Calculated properties

Calculations on orthorhombic ScPtSi(101) (No. 62) (terminated by Sc2PtSi over Pt) with r²SCAN yield a surface energy of 1.52 J/m2. Calculations on a substitutionally disordered alloy of BaxCa1−xO (x = 0.754) (No. 225) with r²SCAN yield a formation energy of -2.80 eV/atom.